Computed values

[r2SCAN meta-GGA] calcium indium aluminum sulfide (Ca2InAlS5) [Cmc2_1]: number of 5s electrons per indium atom in filled states = 0.9, normalized first moment of the occupied In 5s projected density of states about the VBM = -5.79 eV, number of 5p electrons per indium atom in filled states = 1.6, number of 3p electrons per aluminum atom in filled states = 1.7, number of 3p electrons per sulfur atom in filled states = 5.0, normalized first moment of the occupied S 3p projected density of states about the VBM = -1.89 eV
[r2SCAN+rVV10] KBeSbSe3 [P2_1/m]: number of 3p electrons per potassium atom in filled states = 6.0, normalized first moment of the occupied K 3p projected density of states about the VBM = -13.75 eV, number of 5s electrons per antimony atom in filled states = 1.9, normalized first moment of the occupied Sb 5s projected density of states about the VBM = -7.98 eV, number of 5p electrons per antimony atom in filled states = 2.4, number of 4p electrons per selenium atom in filled states = 4.6
[r2SCAN meta-GGA] K3NbO(PO4)2 [P21/c]: number of 3p electrons per potassium atom in filled states = 6.0, normalized first moment of the occupied K 3p projected density of states about the VBM = -11.21 eV, number of 4d electrons per niobium atom in filled states = 2.6, normalized first moment of the occupied Nb 4d projected density of states about the VBM = -3.93 eV, number of 3p electrons per phosphorus atom in filled states = 1.1, normalized first moment of the occupied P 3p projected density of states about the VBM = -4.68 eV
[r2SCAN meta-GGA] YMgNi2In4 intermetallic [Amm2]: number of 5p electrons per indium atom in filled states = 2.4, centroid of the occupied In 5p PDOS (E_F = 0) = -3.11 eV
[r2SCAN meta-GGA] V4MoSn [P4/mmm]: number of 3d electrons per vanadium atom in filled states = 3.9, centroid of the occupied V 3d PDOS (E_F = 0) = -1.82 eV, number of 4d electrons per molybdenum atom in filled states = 5.3, centroid of the occupied Mo 4d PDOS (E_F = 0) = -2.32 eV, number of 5s electrons per tin atom in filled states = 1.4, centroid of the occupied Sn 5s PDOS (E_F = 0) = -8.63 eV
[r2SCAN meta-GGA] Ca2Rh2Bi intermetallic [C2/c]: number of 4d electrons per rhodium atom in filled states = 8.7, centroid of the occupied Rh 4d PDOS (E_F = 0) = -1.96 eV, number of 6s electrons per bismuth atom in filled states = 1.8, centroid of the occupied Bi 6s PDOS (E_F = 0) = -11.60 eV, number of 6p electrons per bismuth atom in filled states = 3.8, centroid of the occupied Bi 6p PDOS (E_F = 0) = -3.46 eV
[r2SCAN meta-GGA] KSb2O4H2Te2 [R-3]: number of 2p electrons per oxygen atom in filled states = 5.0, normalized first moment of the occupied O 2p projected density of states about the VBM = -5.11 eV, number of 1s electrons per hydrogen atom in filled states = 0.4, normalized first moment of the occupied H 1s projected density of states about the VBM = -9.42 eV, number of 5s electrons per tellurium atom in filled states = 1.9, normalized first moment of the occupied Te 5s projected density of states about the VBM = -10.98 eV
[r2SCAN+U] Pb2VOF6 [C2/c]: number of 6s electrons per lead atom in filled states = 1.9, normalized first moment of the occupied Pb 6s projected density of states about the VBM = -5.76 eV, number of 6p electrons per lead atom in filled states = 0.7, normalized first moment of the occupied Pb 6p projected density of states about the VBM = -4.78 eV, number of 3d electrons per vanadium atom in filled states = 2.9, normalized first moment of the occupied V 3d projected density of states about the VBM = -3.46 eV
[r2SCAN+rVV10] C36H36N2O3Zn [C2]: number of 2p electrons per carbon atom in filled states = 2.8, normalized first moment of the occupied C 2p projected density of states about the VBM = -5.26 eV, number of 2p electrons per oxygen atom in filled states = 4.7, normalized first moment of the occupied O 2p projected density of states about the VBM = -3.97 eV
[r2SCAN meta-GGA] Mg2SnSiN4 [I-42m]: number of 5s electrons per tin atom in filled states = 1.0, normalized first moment of the occupied Sn 5s projected density of states about the VBM = -8.25 eV, number of 5p electrons per tin atom in filled states = 1.3, normalized first moment of the occupied Sn 5p projected density of states about the VBM = -3.68 eV, number of 3p electrons per silicon atom in filled states = 1.1, normalized first moment of the occupied Si 3p projected density of states about the VBM = -4.11 eV
[r2SCAN meta-GGA] platinum aluminum antimonide (Pt12Al3Sb) [P4/mmm]: number of 5p electrons per antimony atom in filled states = 3.0, centroid of the occupied Sb 5p PDOS (E_F = 0) = -6.03 eV
[r2SCAN+rVV10] Ba2AgS2I2 [I4/mmm]: number of 5p electrons per iodine atom in filled states = 5.7, centroid of the occupied I 5p PDOS (E_F = 0) = -2.25 eV
[r2SCAN+U] Tl2NpO2Cl4 [C2/m]: number of 5f electrons per neptunium atom in filled states = 3.8, normalized first moment of the occupied Np 5f projected density of states about the VBM = -1.59 eV, number of 2p electrons per oxygen atom in filled states = 4.3, normalized first moment of the occupied O 2p projected density of states about the VBM = -2.93 eV, number of 3p electrons per chlorine atom in filled states = 5.3, normalized first moment of the occupied Cl 3p projected density of states about the VBM = -1.38 eV
[r2SCAN+rVV10] cadmium indium tin bromide (CdIn2SnBr6) [P4mm]: number of 4d electrons per cadmium atom in filled states = 10, normalized first moment of the occupied Cd 4d projected density of states about the VBM = -8.81 eV, number of 5s electrons per indium atom in filled states = 2.0, normalized first moment of the occupied In 5s projected density of states about the VBM = -3.36 eV, number of 5p electrons per indium atom in filled states = 0.7, number of 5s electrons per tin atom in filled states = 1.9
[r2SCAN meta-GGA] TaVNi intermetallic [Amm2]: number of 5d electrons per tantalum atom in filled states = 4.1, centroid of the occupied Ta 5d PDOS (E_F = 0) = -2.21 eV, number of 3d electrons per vanadium atom in filled states = 4.0, centroid of the occupied V 3d PDOS (E_F = 0) = -1.86 eV, number of 3d electrons per nickel atom in filled states = 8.7, centroid of the occupied Ni 3d PDOS (E_F = 0) = -2.60 eV
[r2SCAN meta-GGA] SrY2AgAu2In3 [Amm2]: number of 4d electrons per yttrium atom in filled states = 2.1, centroid of the occupied Y 4d PDOS (E_F = 0) = -2.38 eV, number of 4d electrons per silver atom in filled states = 9.7, centroid of the occupied Ag 4d PDOS (E_F = 0) = -5.41 eV, number of 5d electrons per gold atom in filled states = 9.6, centroid of the occupied Au 5d PDOS (E_F = 0) = -4.98 eV